DFT results

With rev-vdW-DF2//r2SCAN+rVV10, we obtain for the reaction Ga(OH)* + 2 F* → Ga vacancy + GaF2(OH)(g) at a top Ga atom (originally bonded to 3 F and 2 O) on fluorinated β-Ga2O3(010), with 11.6 F per nm² (1.37 nm² cell) (remark: not checked against measurements; the surface is metastable, as it has a lower form) a desorption energy (E_des) of the etch product of 4.25 eV.
With r2SCAN+rVV10, we obtain for the reaction Co(NH3)* + 2 Cl* → Co vacancy + CoCl2(NH3)(g) at a top Co atom (originally bonded to 5 Cl) on CoCl2(10-14) (1.49 nm² cell) (remark: not checked against measurements) a desorption energy (E_des) of the etch product of 2.76 eV.
Calculations on the reaction Zr(py)* + 4 F* → Zr vacancy + ZrF4(py)(g) (py = pyridine) at a top Zr atom (originally bonded to 6 F) on β-ZrF4(-111) (1.80 nm² cell) with rev-vdW-DF2//r2SCAN+rVV10 (remark: not checked against measurements; a state may be metastable) yield a desorption energy (E_des) of the etch product of 2.14 eV.
With ωB97M-V//r2SCAN+rVV10, we obtain for the reaction Hf(DME)* + 4 Cl* → Hf vacancy + HfCl4(DME)(g) (DME = 1,2-dimethoxyethane) at a top Hf atom (originally bonded to 4 O and 3 Cl) on chlorinated (-111) facet of m-HfO2 carrying 9.2 Cl per square nanometre (1.31 nm² cell) (remark: not checked against measurements; includes the strain of a crowded layer; may include a rearrangement of the surface) a desorption energy (E_des) of the etch product of 1.66 eV.
Calculations on the reaction TiCl* + 3 F* → Ti vacancy + TiF3Cl(g) at a top Ti atom (originally bonded to 4 O and 2 F) on fluorinated anatase TiO2(101), with 10.3 F per nm² (1.16 nm² cell) with HSE06-D3(BJ)//r2SCAN+rVV10 (remark: not checked against measurements) yield a desorption energy (E_des) of the etch product of 3.72 eV.
With r2SCAN+rVV10, we obtain for the reaction Ga* + 3 F* → Ga vacancy + GaF3(g) at a top Ga atom (originally bonded to 6 F) on sixfold-coordinated site on GaF3(01-12) (2.01 nm² cell) (remark: not checked against measurements) a desorption energy (E_des) of the etch product of 4.67 eV.
Calculations on the reaction NiH2* → Ni vacancy + NiH2(g) at a top Ni atom (originally bonded to 5 Cl) on (10-14) NiCl2 (1.44 nm² cell) with r2SCAN+rVV10 (remark: not checked against measurements; another spin state is close in energy; includes a rearrangement of the surface) yield a desorption energy (E_des) of the etch product of 3.44 eV.
Calculations on the reaction Cu(PMe3)* + 2 Cl* → Cu vacancy + CuCl2(PMe3)(g) at a top Cu atom (originally bonded to 4 Cl) on (001) CuCl2 (1.67 nm² cell) with HSE06-D3(BJ)//r2SCAN+rVV10 (remark: not checked against measurements; a lower magnetic state may exist; a state may be metastable; its electronic state is in doubt) yield a desorption energy (E_des) of the etch product of 2.63 eV.
Calculations on the reaction MgCl* + F* → Mg vacancy + MgFCl(g) at a top Mg atom (originally bonded to 5 F) on (110) MgF2 (1.58 nm² cell) with HSE06-D3(BJ)//r2SCAN+rVV10 (remark: not checked against measurements; a state may be metastable) yield a desorption energy (E_des) of the etch product of 4.97 eV.
With rev-vdW-DF2//r2SCAN+rVV10, we obtain for the reaction Al(CH3CN)2* + 3 F* → Al vacancy + AlF3(CH3CN)2(g) at a top Al atom (originally bonded to 3 O and 3 F) on fluorinated α-Al2O3(0001) with 15.3 F/nm² (1.37 nm² cell) (remark: not checked against measurements; a state may be metastable) a desorption energy (E_des) of the etch product of 2.45 eV.
With HSE06-D3(BJ)//r2SCAN+rVV10, we obtain for the reaction YH* + 2 F* → Y vacancy + YHF2(g) at a top Y atom (originally bonded to 8 F) on (010) YF3 (1.66 nm² cell) (remark: not checked against measurements) a desorption energy (E_des) of the etch product of 5.95 eV.
With ωB97M-V//r2SCAN+rVV10, we obtain for the reaction La(CO)2* + 3 F* → La vacancy + LaF3(CO)2(g) at a top La atom (originally bonded to 9 F) on (0001) LaF3 (1.33 nm² cell) (remark: not checked against measurements; a state may be metastable) a desorption energy (E_des) of the etch product of 3.66 eV.
With rev-vdW-DF2//r2SCAN+rVV10, we obtain for the reaction AlH* + 2 F* → Al vacancy + AlHF2(g) at a top Al atom (originally bonded to 5 F) on α-AlF3(01-12) at its fivefold site (1.92 nm² cell) (remark: not checked against measurements; a state may be metastable) a desorption energy (E_des) of the etch product of 4.13 eV.
Calculations on the reaction Mn(acac)2* → Mn vacancy + Mn(acac)2(g) at a top Mn atom (originally bonded to 5 Cl) on (10-14) MnCl2 (1.58 nm² cell) with rev-vdW-DF2//r2SCAN+rVV10 (remark: not checked against measurements) yield a desorption energy (E_des) of the etch product of 1.87 eV.
With r2SCAN+rVV10, we obtain for the reaction Al(NMe2)* + 2 F* → Al vacancy + AlF2(NMe2)(g) at a top Al atom (originally bonded to 4 F and 2 O) on amorphous AlOF (in a rebuilt form of the surface, 1.39 nm² cell) (remark: not checked against measurements; one site of one small amorphous model) a desorption energy (E_des) of the etch product of 5.69 eV.
Calculations on the reaction Sc(OCH3)2* + F* → Sc vacancy + ScF(OCH3)2(g) at a top Sc atom (originally bonded to 5 F) on fivefold-coordinated site on ScF3(100) (1.62 nm² cell) with HSE06-D3(BJ)//r2SCAN+rVV10 (remark: not checked against measurements; the vacancy's form may be peculiar to r2SCAN+rVV10) yield a desorption energy (E_des) of the etch product of 5.82 eV.
Calculations on the reaction MgCl2(NH3)* + 2 H* (on O) → Mg vacancy holding 2 H + MgCl2(NH3)(g) at a top Mg atom (originally bonded to 5 O) on adsorbate-free MgO(100) (1.41 nm² cell) with rev-vdW-DF2//r2SCAN+rVV10 (remark: not checked against measurements; a state may be metastable) yield a desorption energy (E_des) of the etch product of 2.56 eV.
Calculations on the reaction HfBr* + 3 F* → Hf vacancy + HfF3Br(g) at a top Hf atom (originally bonded to 6 F) on a-HfF4 (1.39 nm² cell) with rev-vdW-DF2//r2SCAN+rVV10 (remark: not checked against measurements; one site of one small amorphous model) yield a desorption energy (E_des) of the etch product of 2.22 eV.
Calculations on the reaction InCl3(PEt3)2* + 3 H* (on O) → In vacancy holding 3 H + InCl3(PEt3)2(g) at a top In atom (originally bonded to 5 O) on bare bixbyite In2O3(111) (1.78 nm² cell) with ωB97M-V//r2SCAN+rVV10 (remark: not checked against measurements; a state may be metastable) yield a desorption energy (E_des) of the etch product of 2.98 eV.
Calculations on the reaction Zn(NH3)2* + 2 F* → Zn vacancy + ZnF2(NH3)2(g) at a top Zn atom (originally bonded to 5 F) on (110) ZnF2 (1.65 nm² cell) with rev-vdW-DF2//r2SCAN+rVV10 (remark: not checked against measurements; a state may be metastable) yield a desorption energy (E_des) of the etch product of 3.41 eV.
Calculations on the reaction ZrI3* + F* → Zr vacancy + ZrFI3(g) at a top Zr atom (originally bonded to already come out onto the surface, 6.4 Å from its site, and has 6 F) on fluorinated monoclinic ZrO2(-111) surface at a F coverage of 18.0 nm⁻² (in a rebuilt form of the surface, 1.33 nm² cell) with ωB97M-V//r2SCAN+rVV10 (remark: not checked against measurements; the surface has many rebuilt forms, and lower ones may exist; the surface is metastable, as it has a lower form) yield a desorption energy (E_des) of the etch product of 2.43 eV.
Calculations on the reaction CuCl(NH3)* → CuCl(NH3)(g) at the added Cu atom (originally bonded to 3 Cu) on adatom-bearing Cu(111) (1.37 nm² cell) with rev-vdW-DF2//r2SCAN+rVV10 (remark: not checked against measurements; a state may be metastable) yield a desorption energy (E_des) of the etch product of 1.53 eV.
With rev-vdW-DF2//r2SCAN+rVV10, we obtain for the reaction ZrH4* → Zr vacancy + ZrH4(g) at a top Zr atom (originally bonded to 6 F) on (100) crystal plane of beta-phase ZrF4, as a surface (1.54 nm² cell) (remark: not checked against measurements) a desorption energy (E_des) of the etch product of 3.48 eV.
Calculations on the reaction In(hfac)* + 2 F* → In vacancy + InF2(hfac)(g) at a top In atom (originally bonded to 6 F) on InF3(01-12) (1.17 nm² cell) with HSE06-D3(BJ)//r2SCAN+rVV10 (remark: not checked against measurements) yield a desorption energy (E_des) of the etch product of 4.40 eV.
With RPBE//r2SCAN+rVV10, we obtain for the reaction Zn(NH3)* + 2 F* → Zn vacancy + ZnF2(NH3)(g) at a top Zn atom (originally bonded to 4 F and 1 O) on F-terminated wurtzite ZnO(10-10) with 11.9 F/nm² (1.34 nm² cell) (remark: not checked against measurements; the surface is metastable, as it has a lower form) a desorption energy (E_des) of the etch product of 1.16 eV.
Calculations on the reaction FeH* + Cl* → Fe vacancy + FeHCl(g) at a top Fe atom (originally bonded to 5 Cl) on (10-14) FeCl2 (1.50 nm² cell) with RPBE//r2SCAN+rVV10 (remark: not checked against measurements; a structure isn't fully relaxed; includes a rearrangement of the surface; its electronic state is in doubt; the vacancy's form may be peculiar to r2SCAN+rVV10) yield a desorption energy (E_des) of the etch product of 0.83 eV.